DFT results

## RuSi (ruthenium silicide) [Pm3̄m], oxygen interstitial, H₂O and H₂ partial pressures of 1 bar each, compound formation neglected
r2SCAN results
remark: not checked against measurements
log10 of the solubility in O atoms per host atom (100 °C): -55.1
log10 of the solubility in O atoms per host atom (400 °C): -31.1
log10 of the solubility in O atoms per host atom (800 °C): -19.8

## Au [Fm3̄m], oxygen interstitial, at 1 bar O₂, assuming no compound formation
r²SCAN+rVV10 on rescaled r²SCAN geometries results
remark: the same calculation in r2SCAN missed its lab check on heats of solution
log10 of the solubility in O atoms per host atom (100 °C): -20.0
log10 of the solubility in O atoms per host atom (400 °C): -13.0
log10 of the solubility in O atoms per host atom (800 °C): -9.6

## Pd [Fm3̄m], one oxygen atom captured by a single vacancy, vacancies in thermal equilibrium, H₂O and H₂ partial pressures of 1 bar each, neglecting compound formation
r2SCAN results
remark: not checked against measurements; run without spin, though r2SCAN would give the crystal moments
log10 of the solubility in O atoms per host atom (100 °C): -45.2
log10 of the solubility in O atoms per host atom (400 °C): -25.5
log10 of the solubility in O atoms per host atom (800 °C): -16.2

## Ag [Fm-3m], O trapped at a vacancy, vacancies in equilibrium, under 1 bar of O2, if no compound forms
PBEsol on rescaled r²SCAN geometries results
remark: not checked against measurements
log10 of the solubility in O atoms per host atom (100 °C): -10.6
log10 of the solubility in O atoms per host atom (400 °C): -7.2
log10 of the solubility in O atoms per host atom (800 °C): -5.6